According to a mean-field microkinetic model on r2SCAN+rVV10//rev-vdW-DF2 (worse than guessing on published processes), IrH(PF3)4 + O2 + H2 thermal ALD of Ir on an Ir(111) substrate, reactants dosed in the order listed (doses: 10 Pa for 2 s then 100 Pa for 10 s then 100 Pa for 10 s, with 5 s purges) (remark: this model missed its lab check; self-limited growth; the precursor alone deposits more if its residues can form a compound; growth that counts as self-limited may still rise with the dose) has a net Ir deposition per ALD cycle at 400 °C of 0.73 atoms/nm².